Simulation summary

formula	functional	shortest bond from adsorbate C to surface Ir [Å]	shortest bond from adsorbate O to surface Ir [Å]	C-H bond length within the adsorbate [Å]	C-C bond length within the adsorbate [Å]	longest C-O bond length within the adsorbate [Å]
CHC(O)O/Ir(211)	rev-vdW-DF2	2.05	2.09	1.10	1.49	1.30